gas-phase abstraction SiH(N(CH3)2)3 + Br → Si(N(CH3)2)3 + HBr by ωB97X-D3(BJ) → new Br–H bond length in the second product 1.42 angstrom, Mayer bond order (MBO) of the newly formed Br–H bond in the second product 0.99, partial atomic charge of bromine in the second product (Hirshfeld method) -0.10 e
gas-phase oxidative addition Ru(PhEt) + HBr → RuH(PhEt)Br, PhEt: ethylbenzene by ωB97X-D3(BJ) → Br–H interatomic distance for the bond undergoing reaction in the second reactant 1.42 angstrom, Br–H Mayer bond order in the second reactant (reacting bond) 0.99, q_Hirshfeld(Br) in reactant 2 -0.10 e
gas-phase oxidative-addition reaction [Rh(acac)(CO)] + HBr → [RhH(acac)Br(CO)], acac: acetylacetonate by ωB97X-D3(BJ) → Br···H separation in the product after cleavage of this bond 2.82 angstrom, Mayer bond index for the cleaved Br-H bond in the product 0.02, interatomic distance R(Rh-Br) of the newly created bond in the product 2.41 angstrom, MBO of the newly formed Rh–Br bond in the product 0.95, interatomic distance R(Rh-H) of the newly created bond in the product 1.49 angstrom, MBO of the newly formed Rh–H bond in the product 0.96